1. SrCaTeSe (Pnma, orthorhombic): r2SCAN+rVV10 formation energy -2.12 eV per atom
2. TaS3 (P21/m, monoclinic): r2SCAN+rVV10 exfoliation energy 27.5 meV/Å², exfoliation energy without the dispersion term 6.9 meV/Å²
3. Zr2MoAl3 (R-3m, rhombohedral): r²SCAN (remark: the magnetic order is undecided) magnetic moment 0.06 μB per atom
4. Ca2RuNbO6 (P21/c, monoclinic): HSE06 calculated least direct gap 1.76 eV
5. (110) Mo6Ni16As7 surface (Fm-3m, cubic), no spin: r²SCAN surface energy 1.64 J/m²
6. (130) LaSc3O5 surface (Cmcm, orthorhombic): r²SCAN surface energy 0.99 J/m²
7. La2WO6 (I41/acd, tetragonal), start: r²SCAN: GW (G0W0@r2SCAN) calculated band gap 5.58 eV
8. Cu2Ge2Se3 (I213): r2SCAN+rVV10 volume 23.3 Å³ per atom
9. Bi2CrVO8 (I-4, tetragonal): r2SCAN+U formation energy -1.84 eV per atom
10. Na2GeSiS4 (Pmn21), start: r²SCAN: GW (G0W0@r2SCAN) calculated band gap 3.59 eV
11. Sc4Al2O9 (P-3c1): r²SCAN calculated band gap 4.90 eV
12. (010) Ag2TeO3 surface (P21/c, monoclinic): r²SCAN surface energy 0.38 J/m²
13. ScHfZrAl (Pmmm, orthorhombic): r²SCAN formation energy -0.23 eV per atom
14. (110) Ni2BeSi2 surface (P4/mmm, tetragonal): RPBE adsorption energy of H by RPBE -0.47 eV, adsorption energy of CO by RPBE -1.04 eV, adsorption energy of H less that of CO by RPBE 0.57 eV
15. ScCl2 (P63/mmc): r2SCAN+D4 density 2.86 g/cm³, energy above competing phases -8 meV/atom
16. KAgIn2O4 (P-3m1, trigonal): r²SCAN formation energy -1.54 eV per atom
17. LiIrBe2 (Fm-3m, cubic): r2SCAN+rVV10 volume 10.2 Å³ per atom
18. CuReN2 (P63/mmc, hexagonal): r²SCAN shear modulus 116 GPa, Young's modulus 306 GPa
19. CdZnGe2As4 (I-4, tetragonal), no spin: HSE06 calculated band gap 0.68 eV
20. (100) Si16C15N surface (Pm, monoclinic): r²SCAN surface energy 2.29 J/m²
21. tetragonal Cu2CdGeSe4: r2SCAN+rVV10 shear modulus 24 GPa, Young's modulus 65 GPa
22. Nb4CuGe3 (I4/mcm): r²SCAN bulk modulus 181 GPa
23. (010) La3GeTe2 surface (Fddd, orthorhombic): RPBE adsorption energy of H by RPBE 0.00 eV
24. TaMn7Si8 (R3): r²SCAN (remark: the magnetic order is undecided) magnetic moment 0.00 μB per atom